First-principles data

Compound	Space group	System	Theory	Result
m-hafnium(IV) oxide	-	defect pair of a Nb-for-Hf substitution and an Y-for-Hf substitution (NbHf–YHf), charge -1, spin 1/2, about C1 symmetry, nucleus: Hf with 7 O at 2.01 to 2.28 Å, 3.4 Å from the atom with the most spin	HSE06 hybrid DFT	net spin on the atom (in its Voronoi cell) 0.005 electrons; net d spin on the atom (in its PAW sphere) 0.005 electrons
3C-carborundum	F-43m, No. 216	Au-for-Si substitution (AuSi), 3C polytype, charge -2, spin 1/2, about Cs symmetry, nucleus: C with 3 Si at 1.82 to 1.84 Å and 1 Au at 2.14 Å, with the most spin	r2SCAN on HSE06 geometries	net spin on the atom (in its Voronoi cell) 0.297 electrons